Calculated properties

We ran DFT (PBEsol) on Hf incorporated on the Mg sublattice in MgO (charge +1, 1 unpaired electron) and found that its d_Hf–O (2 nearest O) is 2.08 Å and its hafnium–oxygen separation for the 3rd to 6th closest neighbouring oxygen atoms is 2.17 Å.